Calculated properties

Calculations on Ga4SnSb2Te (I-42m) (temperature: 300, mass of: Ga, mass: 27.0) with Boltzmann equation in r²SCAN+rVV10, with Ga's mass set to 27 yield an average lattice thermal conductivity at room temperature (BTE, r2SCAN) with the atomic mass of one element changed of 21.66 W m⁻¹ K⁻¹, a largest principal value of the r2SCAN BTE lattice thermal conductivity tensor at room temperature with the mass of one element artificially altered of 22.78 W m⁻¹ K⁻¹, a minimum over directions of the lattice thermal conductivity κl at room temperature from r2SCAN Boltzmann transport with mass substitution on one element of 19.42 W m⁻¹ K⁻¹, a r2SCAN-BTE phonon thermal conductivity anisotropy factor (highest/lowest direction) at room temperature after changing the atomic mass of one element of 1.17, a r2SCAN BTE isotope-pure κph at room temperature, averaged over directions, with one element assigned a different mass of 22.57 W m⁻¹ K⁻¹ and a mean relative phonon linewidth at room temperature (BTE, r2SCAN, one element's mass changed) of 0.61 %.

With vdW-DF3-opt2, we obtain for Sc4NCl5 (C2/m) a mass density of 3.31 g/cm^3, a formation energy with respect to competing phases of -8 meV/atom and an electronic DOS g(EF) of 0.15 per eV per atom.

With DFT (r2SCAN), we obtain for Rb2CdSnTe4 (I-42m) a net magnetization of 0.00 μ_B/atom.

Calculations on beta-gallium(II) selenide (P6_3/mmc) with optB86b-vdW yield a net magnetization of 0.00 μ_B/atom.